Calculated properties

When kieserite-type CoSeO4·H2O is calculated with r²SCAN+U, the theoretical band gap E$_{g}$ is 3.48 eV. When Ga$_{4}$Sb$_{3}$As in P$\bar{4}$3m, no. 215 is calculated with r²SCAN+rVV10 (remark: without LO-TO splitting), the highest phonon wavenumber at q = 0 (without LO–TO splitting) is 236 cm-1. We ran r2SCAN on Al$_{16}$Pt$_{7}$Zr$_{6}$ in Fm$\bar{3}$m, no. 225 and found that its maximum phonon energy is 51 meV. We ran HSE06 + SOC on electrons in CaLaON in P4/mmm and found that its maximum PF/τ at 300 K is 5.9 ×10¹⁰ W/(m K² s), its maximum PF/τ at 600 K is 21 ×10¹⁰ W/(m K² s) and its maximum PF/τ at 900 K is 42 ×10¹⁰ W/(m K² s). When Ca$_{4}$SiN$_{4}$ in P2$_{1}$/c, no. 14 is calculated with r2SCAN, the root mean square displacement (RMSD) of Ca along the crystallographic a axis at 298 K is 0.089 Å, the Ca rms displacement from equilibrium along b, ⟨u_b²⟩^(1/2), at 298 K is 0.081 Å, the Ca c-axis RMS displacement at 298 K is 0.086 Å, the root mean square displacement (RMSD) of Si along the crystallographic a axis at 298 K is 0.062 Å, the Si rms displacement from equilibrium along b, ⟨u_b²⟩^(1/2), at 298 K is 0.067 Å and the Si c-axis RMS displacement at 298 K is 0.068 Å. We ran r2SCAN on Os$_{2}$SrP$_{2}$ in I4/mmm, no. 139 and found that its N(E$_{F}$) with SOC is 0.36 per eV per atom. When Mn3In2Cl8 in C2/m is calculated with r²SCAN+U+rVV10, the root mean square displacement (RMSD) of Mn along the crystallographic a axis at 298 K is 0.180 Å, the Mn rms displacement from equilibrium along b, ⟨u_b²⟩^(1/2), at 298 K is 0.141 Å, the Mn c-axis RMS displacement at 298 K is 0.137 Å, the root mean square displacement (RMSD) of In along the crystallographic a axis at 298 K is 0.200 Å, the In rms displacement from equilibrium along b, ⟨u_b²⟩^(1/2), at 298 K is 0.208 Å and the In c-axis RMS displacement at 298 K is 0.197 Å. We ran r2SCAN on PdNiSi$_{2}$ in P2$_{1}$/m, no. 11 and found that its root mean square displacement (RMSD) of Ni along the crystallographic a axis at 298 K is 0.065 Å, its Ni rms displacement from equilibrium along b, ⟨u_b²⟩^(1/2), at 298 K is 0.084 Å, its Ni c-axis RMS displacement at 298 K is 0.072 Å, its root mean square displacement (RMSD) of Pd along the crystallographic a axis at 298 K is 0.065 Å, its Pd rms displacement from equilibrium along b, ⟨u_b²⟩^(1/2), at 298 K is 0.078 Å and its Pd c-axis RMS displacement at 298 K is 0.064 Å.